## bare monoclinic ZrO2(001), surface Zr atom (bonded to 6 O; 0.9 Å below the adsorbate-free surface's top heavy atom) beside reacted SiMe3Cl (split into C3H9Si (on O) and Cl (on Zr)), coverage 0.93 per nm²
r2SCAN ΔSCF on r2SCAN+rVV10 geometries results
remark: its lab check passed, but had no case like this; the surface is metastable, as it has a lower form; its calibration, in a metal, may not carry over; other products may be lower; less sure for a transition metal in a compound
Zr 3d5/2 core ionization energy (relative to the vacuum level of the surface with no adsorbate, calibrated using one experimental peak): 187.24 eV